Al$_2$MgO$_4$ spinel, Bi$_\text{Mg}$ defect; DD-RSH-CAM; shortest Bi–O separation, defect charge +3 1.94 Å; Δr(Bi) from the lattice site, q = +3 0.01 Å; shortest Bi–O separation, defect charge +2 2.04 Å; Δr(Bi) from the lattice site, q = +2 0.01 Å; shortest Bi–O separation, defect charge +1 2.12 Å; Δr(Bi) from the lattice site, q = +1 0.00 Å